Simulation summary

SrGaGe (space group P-6m2)
functional: r²SCAN
ε″ (interband, 0.5 eV): 2.5
ε″ (interband, 0.75 eV): 10
ε″ (interband, 1 eV): 20
ε″ (interband, 1.25 eV): 8.0
ε″ (interband, 1.5 eV): 7.4
ε″ (interband, 2 eV): 7.8

Sr2Ir3PdGe4 (space group P-4m2)
functional: r²SCAN
reflectivity at 450 nm: 47 %
reflectivity at 550 nm: 53 %
reflectivity at 633 nm: 63 %
reflectivity at 650 nm: 65 %

RbU(PO4)2 (space group P-3m1)
functional: r²SCAN+U
spin splitting between the valence band edges: 0.09 eV
opposite-spin CBM relative to the overall CBM: 0.24 eV

tetracalcium aluminoferrite (space group Pnma)
functional: r²SCAN+U
minimum iron–oxygen bond distance d_min: 1.86 Å
minimum aluminum–oxygen bond distance d_min: 1.87 Å
minimum calcium–oxygen bond distance d_min: 2.32 Å

Ag6SnSb (space group Pmm2), recoil-free γ-ray resonance absorption by antimony-121
functional: r²SCAN
Sb Mössbauer isomer shift with respect to InSb: -1.53 mm/s
Sb quadrupole coupling constant: 1.34 mm/s
EFG Vzz (Sb): -3.05 ×10²¹ V/m²
η of the EFG at Sb: 0.11

zinc sulfate (space group F-43m)
functional: r²SCAN
stiffness coefficient c11: 84.8 GPa
stiffness coefficient c12: 75.5 GPa
stiffness coefficient c44: 15.4 GPa

KLaSiSe4 (space group P21)
functional: r²SCAN+rVV10
shear modulus G: 13.5 GPa
Young's modulus E: 34.0 GPa
Poisson's ratio ν: 0.26
crystal density: 4.31 g/cm3
inverse volume compressibility: 23.1 GPa
universal anisotropy index A^U: 0.63

Sc4SiTe2S (space group P2/m)
functional: r²SCAN
enthalpy of formation: -1.42 eV/atom